Calculated properties

We ran r²SCAN on Mg4Al2Te7 [P21] and found that its E_form is -0.85 eV/atom.
We ran r²SCAN on tetragonal O4SbSc [I4_1md, No. 109] and found that its E_form is -2.53 eV/atom.
We ran r²SCAN on trigonal GaGeP [P3m1, No. 156] and found that its E_form is -0.31 eV/atom.
When orthorhombic O4SiV2 [Pmma, No. 51] is calculated with r²SCAN+U, the E_form is -2.53 eV/atom.
We ran r²SCAN on hexagonal AlO3Sc [P6_3/mmc, No. 194] and found that its E_form is -3.56 eV/atom.
We ran r²SCANh on orthorhombic AsIn3P2 [Imm2, No. 44] and found that its E_form is -0.41 eV/atom.
We ran r²SCAN on cubic B4O12Si3 [I-43d, No. 220] and found that its E_form is -2.74 eV/atom.
When rhombohedral AlO12Re3 [R3c, No. 161] is calculated with r²SCANh, the E_form is -1.91 eV/atom.
When orthorhombic CN11O6Sc18 [Pmm2, No. 25] is calculated with r²SCAN, the E_form is -2.54 eV/atom.
When rhombohedral S4Sc3 [R-3m, No. 166] is calculated with r²SCAN, the E_form is -2.11 eV/atom.
We ran r²SCAN+rVV10 on orthorhombic Co2Sb3ScTi2 [Pmn2_1, No. 31] and found that its E_form is -0.72 eV/atom.
When CsAu4 [P-6m2] is calculated with r²SCAN+rVV10, the E_form is -0.09 eV/atom.